{"formula": "Hf3TaCu4", "sg": "#123", "xc": "AM05", "density of states within about 0.2 eV of the Fermi energy [states/eV per atom]": 1.160}
{"formula": "V5Cr3", "sg": "P4/mmm", "case": "+2% uniaxial strain along [110]", "xc": "r²SCAN", "density of states within about 0.2 eV of the Fermi energy [states/eV per atom]": 1.081, "energy difference ΔE with respect to the unstrained lattice [meV/atom]": -0.510, "axial stress under uniaxial loading (tensile positive) [GPa]": -0.005}
{"formula": "IrPt4Ag3", "sg": "P3m1", "case": "+0.5% biaxial strain in the (0001) plane", "xc": "r²SCAN", "density of states within about 0.2 eV of the Fermi energy [states/eV per atom]": 0.998, "DOS spin polarization near E_F [%]": -1.45}
{"formula": "ZrRuCoGa", "sg": "#216", "xc": "PBEsol", "density of states within about 0.2 eV of the Fermi energy [states/eV per atom]": 0.153, "average v_F [10⁵ m/s]": 3.436, "Voigt–Reuss–Hill shear modulus [GPa]": 89.37, "VRH Young's modulus [GPa]": 233.4, "stiffness matrix element C11 [GPa]": 315.7, "stiffness matrix element C12 [GPa]": 143.0}
{"formula": "TiRh7", "sg": "#225", "case": "+2% (110) biaxial strain", "xc": "PBEsol", "remark": "doubtful: the k-mesh, or the interpolation on it, may be too coarse", "density of states within about 0.2 eV of the Fermi energy [states/eV per atom]": 0.920}
{"formula": "Ti2V2C3", "sg": "R3m", "case": "+2% biaxial strain in the (0001) plane", "xc": "HSE06", "density of states within about 0.2 eV of the Fermi energy [states/eV per atom]": 0.154}
{"formula": "TaW3C2N2", "sg": "#8", "case": "uniaxial strain ε = +0.8% along [001]", "xc": "r²SCAN", "density of states within about 0.2 eV of the Fermi energy [states/eV per atom]": 0.216, "energy difference ΔE with respect to the unstrained lattice [meV/atom]": 1.298, "axial stress under uniaxial loading (tensile positive) [GPa]": 4.952}
{"formula": "TaWRuNi5", "sg": "#38", "xc": "r2SCAN+rVV10", "density of states within about 0.2 eV of the Fermi energy [states/eV per atom]": 0.621}